Calculated properties

tetragonal Rb3CsS2 [P-4m2, no. 115] by vdW-DF-C09 => formation energy per atom -1.31 eV/atom
tetragonal CuWBa2O6 [I4/mmm, no. 139], (001)-plane biaxial strain: +1% by r²SCAN => out-of-plane strain normal to (001) -1.293 %